{"formula": "bare W(110)", "case": "reaction TaCl5 → TaCl4* + Cl* at a full inhibitor layer of butanethiol (bound by BuSH → C4H9S* + ½ H2; 6.1 per nm²), 1.48 nm² cell", "xc": "rev-vdW-DF2//r2SCAN+rVV10", "remark": "not checked against measurements; the inhibitors move aside, over an unknown barrier", "E(adsorbed products) − E(separated reactants) [eV]": 1.90}
{"formula": "bare Cu(111)", "case": "reaction CoCp(CO)2 → Co(C5H5)(CO)* + CO* (CoCp(CO)2 = dicarbonyl(cyclopentadienyl)cobalt) at a full inhibitor layer of aniline (bound by aniline → C6H6N* + ½ H2; 5.4 per nm²), less one molecule per cell,, 1.48 nm² cell", "xc": "r2SCAN+rVV10", "remark": "not checked against measurements; the top may be a constrained point on the way into the layer", "transition-state level, with the zero of energy at the separated reactants [eV]": 1.87, "change in transition-state energy on inhibition, inhibited minus uninhibited, most favourable site on each surface [eV]": 2.94}
{"formula": "clean Ru(0001) surface", "case": "HfCl4 adsorbed on a full inhibitor layer of octylphosphonic acid (bound by OctPO3H2 → PC8H18O3* + ½ H2; 5.7 per nm²), less one molecule per cell,, 1.57 nm² supercell", "xc": "transition-state theory on r2SCAN+rVV10", "remark": "not checked against measurements; the adsorbed precursor has a lower state, perhaps behind a barrier; the reference layer relaxed to a lower form; with estimated vibrations", "Arrhenius E_des for intact molecular desorption at 250 °C [eV]": 0.51, "log10 of the pre-exponential factor for molecular desorption in s⁻¹ at 250 °C": 16.5, "log10 of the molecular desorption rate constant in s⁻¹ at 150 °C": 10.3, "log10 of the molecular desorption rate constant in s⁻¹ at 250 °C": 11.5, "log10 of the molecular desorption rate constant in s⁻¹ at 350 °C": 12.3}
{"formula": "bare TiN(100) surface", "case": "Mo(CO)6 adsorbed on a full inhibitor layer of acetylacetone (enol) (bound by Hacac → C5H7O2* + ½ H2; 3.4 per nm²), 1.78 nm² supercell", "xc": "optB88-vdW//r2SCAN+rVV10", "remark": "not checked against measurements; its electronic state is in doubt", "molecular adsorption energy, E(surface + molecule) − E(surface) − E(molecule) [eV]": -0.50}
{"formula": "amorphous HfO2 film surface with an areal OH density of 6.7/nm²", "case": "reaction C6H5FN* + H* → FC6H4NH2 at a full inhibitor layer of FC6H4NH2 (bound by FC6H4NH2 + OH* → C6H5NF* + H2O; 3.3 per nm²), 1.19 nm² supercell", "xc": "r2SCAN+rVV10", "remark": "this method missed its lab check on layers' densities and losses; one patch of a glass that a learned potential made", "Ea [eV]": 1.13, "reaction energy to the adsorbed products [eV]": 0.65, "reaction energy with products at infinite separation [eV]": 1.66, "gaseous product desorption energy [eV]": 1.01}
{"formula": "(0001) surface of wurtzite CoO bearing 5.7 bridging OH groups per square nanometre, representing cobalt native oxide", "case": "tricarbonyl(cycloheptatriene)molybdenum adsorbed, 1.40 nm² supercell", "xc": "HSE06-D3(BJ)//r2SCAN+rVV10", "remark": "not checked against measurements; includes a rearrangement of the surface; the adsorbed molecule has a nearly broken bond", "molecular adsorption energy, E(surface + molecule) − E(surface) − E(molecule) [eV]": -1.26}
{"formula": "amorphous SiO2 with 4.1 OH per nm²", "case": "reaction O-H* + Hf(NMe2)4 → O-Hf(NMe2)3* + HNMe2 (Hf(NMe2)4 = tetrakis(dimethylamido)hafnium) at a full inhibitor layer of (dimethylamino)dimethyl(octyl)silane (bound by SiMe2(nOct)(NMe2) + H* → SiC10H23* + C2H7N; 2.8 per nm²), less one molecule per cell,, 1.45 nm² cell", "xc": "rev-vdW-DF2//r2SCAN+rVV10", "remark": "not checked against measurements; one patch of a glass that a learned potential made; the reference layer relaxed to a lower form; the slab has a lower form", "transition-state level, with the zero of energy at the separated reactants [eV]": 0.02, "barrier height measured from the adsorbed state [eV]": 0.77, "E(adsorbed products) − E(separated reactants) [eV]": -1.00, "ΔE_rxn (separated reactants → separated products) [eV]": -0.66}
{"formula": "clean Co(0001) surface", "case": "H2O adsorbed on a full inhibitor layer of (dimethylamino)trimethylsilane (bound by SiMe3(NMe2) → SiC5H14N* + ½ H2; 2.0 per nm²), 1.47 nm² supercell", "xc": "transition-state theory on r2SCAN+rVV10", "remark": "this method missed its lab check on layers' densities and losses", "Arrhenius E_des for intact molecular desorption at 250 °C [eV]": 0.38, "log10 of the pre-exponential factor for molecular desorption in s⁻¹ at 250 °C": 14.7, "log10 of the molecular desorption rate constant in s⁻¹ at 150 °C": 10.1, "log10 of the molecular desorption rate constant in s⁻¹ at 250 °C": 11.0, "log10 of the molecular desorption rate constant in s⁻¹ at 350 °C": 11.6, "log10 of the molecular desorption rate constant in s⁻¹ at 450 °C": 12.0}
{"formula": "amorphous TiO2 (4.1 OH nm⁻²) after the ligand exchange O-H* + RuCp2 → O-Ru(C5H5)* + CpH", "case": "reaction Ru(C5H5)* + H2 → RuH(C5H5)* + H* (with that H on an atom that held the fragment), 1.46 nm² supercell", "xc": "r2SCAN+rVV10", "remark": "not checked against measurements; a lower path may exist; one patch of a glass that a learned potential made", "transition-state level, with the zero of energy at the separated reactants [eV]": 0.70}
{"formula": "amorphous Ta2O5 with 4.7 OH per nm², carrying the product of O-H* + MoOCl4 → O-MoOCl3* + HCl", "case": "reaction MoOCl3* + H2 → MoHOCl2* + HCl, cell footprint 1.27 nm², gas pressure set to 10 Pa", "xc": "transition-state theory on ωB97M-V//r2SCAN+rVV10", "remark": "not checked against measurements; a lower path may exist; one patch of a glass that a learned potential made; the precursor's own reaction is doubtful; the slab has a lower form", "log10 of the site-normalised net rate (s⁻¹) at 150 °C, parallel reactions not considered": -10.5, "log10 of the site-normalised net rate (s⁻¹) at 250 °C, parallel reactions not considered": -8.0, "log10 of the site-normalised net rate (s⁻¹) at 350 °C, parallel reactions not considered": -6.3, "log10 of the site-normalised net rate (s⁻¹) at 450 °C, parallel reactions not considered": -5.1}
{"formula": "uncovered cubic TaN(100) in a distorted form", "case": "reaction HfCp(NMe2)3 → Hf(C5H5)(NMe2)2* + NMe2* (HfCp(NMe2)3 = (cyclopentadienyl)tris(dimethylamido)hafnium), 1.54 nm² supercell", "xc": "RPBE//r2SCAN+rVV10", "remark": "r2SCAN+rVV10 missed its lab check on barriers; a structure isn't fully relaxed; includes a rearrangement of the surface; its electronic state is in doubt; the ideal slab's distortion is peculiar to this cell", "barrier height measured from the adsorbed state [eV]": 0.40}
{"formula": "hydroxylated hexagonal La2O3(0001) (10.0 OH/nm²)", "case": "reaction Hf(NMe2)4 → Hf(NMe2)3* + NMe2* (Hf(NMe2)4 = tetrakis(dimethylamido)hafnium), 1.20 nm² supercell", "xc": "optB88-vdW//r2SCAN+rVV10", "remark": "not checked against measurements; the slab has a lower form; the surface has many forms, and lower ones may exist", "E(adsorbed products) − E(separated reactants) [eV]": -1.48}
{"formula": "amorphous WO3 with 4.1 OH per nm² (a model of tungsten's native oxide)", "case": "reaction Ru(EtCp)(dmpd) → C14H19Ru* + H* (by C-H scission; Ru(EtCp)(dmpd) = (2,4-dimethylpentadienyl)(ethylcyclopentadienyl)ruthenium), 1.46 nm² cell, gas at 10 Pa", "xc": "transition-state theory on rev-vdW-DF2//r2SCAN+rVV10", "remark": "this method missed its lab check on sticking probabilities; an upper limit; from a constrained structure, not a true saddle; one patch of a glass that a learned potential made; with estimated vibrations", "base-10 logarithm of the unimolecular rate constant from the adsorbed state in s⁻¹ at 250 °C": -6.8}
{"formula": "H-terminated 4H-SiC(0001) (one H per surface Si atom)", "case": "reaction Mo(PhEt)2 → Mo(PhEt)* + PhEt (Mo(PhEt)2 = bis(ethylbenzene)molybdenum), 0.98 nm² supercell", "xc": "rev-vdW-DF2//r2SCAN+rVV10", "remark": "not checked against measurements; a structure isn't fully relaxed; on the hexagonally stacked one of this polytype's two terraces; the gaseous product is hardly bound there", "E(adsorbed products) − E(separated reactants) [eV]": 1.17}
{"formula": "disordered RuO2 layer on Ru(0001), with 3.8 OH per nm² (a model of ruthenium's native oxide)", "case": "inhibitor layer of 3-hexyne (bound by hexyne → C6H10*), 1.57 nm² supercell", "xc": "RPBE//r2SCAN+rVV10", "remark": "r2SCAN+rVV10 missed its lab check on layers' densities and losses; its electronic state is in doubt; one more molecule would fit; one patch of a glass that a learned potential made", "saturated surface coverage, with filling stopped when sites run out or the energy gain per further molecule is more than 0.5 eV below that of the first [molecules per nm²]": 0.6}
{"formula": "amorphous Al2O3 film surface with an areal OH density of 7.2/nm²", "case": "reaction MoCl5 → MoCl4* + Cl* at a full inhibitor layer of octylphosphonic acid (bound by OctPO3H2 → OctPO3H2*; 4.5 per nm²), less one molecule per cell,, 1.11 nm² supercell", "xc": "HSE06-D3(BJ)//r2SCAN+rVV10", "remark": "not checked against measurements; an unconfirmed saddle; one patch of a glass that a learned potential made; the reference layer relaxed to a lower form; the slab has a lower form", "transition-state level, with the zero of energy at the separated reactants [eV]": 0.74, "barrier height measured from the adsorbed state [eV]": 1.85, "change in transition-state energy on inhibition, inhibited minus uninhibited, most favourable site on each surface [eV]": 2.71}
{"formula": "amorphous Si3N4 with surface densities of 4.3 NH2 and 4.3 NH per nm²", "case": "reaction N-H* + Hf(NMe2)4 → N-Hf(NMe2)3* + HNMe2 (Hf(NMe2)4 = tetrakis(dimethylamido)hafnium) at a full inhibitor layer of phenol (bound by phenol → C6H5O* + H*; 1.7 per nm²), cell footprint 1.16 nm², gas pressure set to 10 Pa", "xc": "transition-state theory on HSE06-D3(BJ)//r2SCAN+rVV10", "remark": "not checked against measurements; its edge-sharing tetrahedra may be unusually reactive; one patch of a glass that a learned potential made; the slab has a lower form; with estimated vibrations", "log10 of the site-normalised net rate (s⁻¹) at 150 °C, parallel reactions not considered": -0.7, "log10 of the site-normalised net rate (s⁻¹) at 250 °C, parallel reactions not considered": -1.4, "log10 of the site-normalised net rate (s⁻¹) at 350 °C, parallel reactions not considered": -2.0}
{"formula": "amorphous MoO3 with 4.1 OH per nm² (a model of molybdenum's native oxide), carrying the product of O-H* + Mo(NMe2)4 → O-Mo(NMe2)3* + HNMe2", "case": "H2 adsorbed, 1.46 nm² cell, gas at 10 Pa", "xc": "transition-state theory on HSE06-D3(BJ)//r2SCAN+rVV10", "remark": "not checked against measurements; includes a rearrangement of the surface; its electronic state is in doubt; one patch of a glass that a learned potential made; the precursor's own reaction is doubtful", "log10 of the equilibrium fractional coverage of the molecular (non-dissociated) precursor state at 250 °C, ignoring its reactions": -8.7}
{"formula": "bare Ir(111)", "case": "reaction C4H9S* → C4H9* + S* at a full inhibitor layer of butanethiol (bound by BuSH → C4H9S* + ½ H2; 5.7 per nm²), 1.59 nm² cell", "xc": "rev-vdW-DF2//r2SCAN+rVV10", "remark": "r2SCAN+rVV10 missed its lab check on layers' densities and losses", "Ea [eV]": 0.66}
{"formula": "Si0.5Ge0.5(100)-(2×1), with one Cl on each dimer atom", "case": "reaction Cl* + Si3H8 → SiH3* + SiH2(SiH3)Cl, 1.22 nm² cell", "xc": "HSE06-D3(BJ)//r2SCAN+rVV10", "remark": "r2SCAN+rVV10 missed its lab check on barriers; a lower path may exist; one random arrangement of the alloy", "barrier height measured from the adsorbed state [eV]": 1.84, "transition-state level, with the zero of energy at the separated reactants [eV]": 1.41}